Formula & Case & Theory & Remark & log10(k_∞/cm³ molecule⁻¹ s⁻¹) at 100 °C & log10(k_∞/cm³ molecule⁻¹ s⁻¹) at 200 °C & log10(k_∞/cm³ molecule⁻¹ s⁻¹) at 300 °C & log10(k_∞/cm³ molecule⁻¹ s⁻¹) at 400 °C \\
\hline
gas-phase ligand exchange Ir(MeCp)(chd) + AlCl3 → Ir(chd)Cl + Al(MeCp)Cl2 & chd: 1,3-cyclohexadiene & transition-state theory with Eckart tunneling on PBE0-D3(BJ)//ωB97X-D3(BJ) & not checked against measurements; in ωB97M-V at 300 °C it's limited by the products' separation, so only an upper bound & -28.2 & -24.0 & -21.2 & -19.2 \\
gas-phase conversion of AlH(CH3)2 to Al(HCOO)(CH3)2 via protonolysis by HCOOH with release of H2 & - & transition-state theory with Eckart tunneling on r2SCAN-D4//ωB97X-D3(BJ) & the same calculation in ωB97M-V missed its lab check on rates; in ωB97M-V at 300 °C it's limited by collisions, so only an upper bound; part of the path wasn't followed, so the barrier may be higher; overstated, as the saddle lies below the reactants & -9.4 & -9.3 & -9.3 & -9.2 \\